| Compound | Case | Method | Remark | Internuclear distance r between the attacked silicon and the sulfur of the attacking molecule [angstrom] |
|---|---|---|---|---|
| OSG (SiCOH) with one methyl group per Si atom (modeled as Si22C22O33H66) | reaction Si-CH3 + H2S → Si-SH + CH4 of one molecule with one Si-CH3 bond, at one 1.84 Å bond picked as typical, with the attacked Si bonded to O at 1.63, O at 1.63, O at 1.63 and C at 1.84 Å, and the leaving C to 3 H and 1 Si at angles of 111°, 111° and 111° to the bond, in the product | r2SCAN+rVV10 | the glass is a bond-switching model | 2.12 |